First-principles data

Mn4AlSn2Sb2 (P2/m, no. 10) by r2SCAN meta-GGA -> volume 20.5 Å³ per atom
Gd3SiO5N (Cmc21) by r2SCAN meta-GGA -> volume 13.6 Å³ per atom
Zr4SnB2N2 (P-6m2, no. 187) by DFT (PBEsol) -> volume 13.4 Å³ per atom
Cs5Sr2Ta2O8F3 (R-3m, no. 166) by PBE0 -> volume 25.4 Å³ per atom